Computed values

| crystal | space group | case | functional | DOS within ~0.2 eV of E_F [states/eV per atom] | strain energy [meV/atom] | tension-positive uniaxial stress [GPa] |
|---|---|---|---|---|---|---|
| Ti2IrPdSi4 | Pm | uniaxially strained by +1.5% along [010] | PBE | 0.556 | 1.039 | 1.603 |